methylated amorphous SiO2 (a model of SiOCH), with 2.8 Si-CH3 and 1.4 OH per nm², reaction Hhfac → hfac* + H* (by O-H scission, opening one of the surface's Si-O bonds; Hhfac = hexafluoroacetylacetone (enol)), 1.45 nm² cell by r²SCAN+rVV10 (remark: one patch of a glass that a learned potential made; the slab may have a lower form) => Bader charge of the reacting Si atom at the transition state 3.35 e, Bader charge of the reacting H atom at the transition state 0.68 e
a-Si3N4 with 4.3 NH2/nm² and 4.3 NH/nm², reaction [C2H3O2]* + HfI4 → I* + [C2H3O2]HfI3 at a full inhibitor layer of acetic acid (bound by AcOH + NH2* → C2H3O2* + NH3; 4.3 per nm²), 1.16 nm² cell by r²SCAN+rVV10 (remark: one patch of a glass that a learned potential made; the slab has a lower form) => Bader charge of the reacting Si atom at the transition state 2.81 e, Bader charge of the reacting O atom at the transition state -1.29 e, Bader charge of the reacting Hf atom at the transition state 2.28 e, Bader charge of the reacting I atom at the transition state -0.36 e
otherwise H-covered 4H-SiC(000-1) with bilayer steps, reaction C2H2(g) → C2H2* (addition to dangling bonds; one C atom bonds to each site) at an atom of a step's edge and a top atom bonded to it (bare Si and bare C), 2.62 nm² cell by r²SCAN+rVV10 => Bader charge of the reacting Si atom at the transition state 2.82 e